| crystal | system | method | remark | core-level Co 2p3/2 binding-energy shift (relative to the substrate's own line) [eV] |
|---|---|---|---|---|
| bare Co(0001) | surface Co atom (bonded to 9 Co, and to 2 C of the adsorbate; 0.2 Å above the adsorbate-free surface's top heavy atom; one of 2 alike) beside intact adsorbed RuCp2, coverage 1.19 per nm² | PBEsol ΔSCF on r²SCAN+rVV10 geometries | its lab check passed, but had no case like this; partly dissociated, with a bond stretched by over 18%; at best metastable, as a reacted form is lower; about the mean of a spin-split line | -0.15 |